First-principles data

When monoclinic TaNb2Se5 [P21/c] is calculated with r2SCAN+rVV10, the average volume per atom is 21.3 A^3/atom. When the (010) surface of orthorhombic HgCdO2 [Pmma] is calculated with r2SCAN+rVV10, the specific surface energy is 0.59 J/m².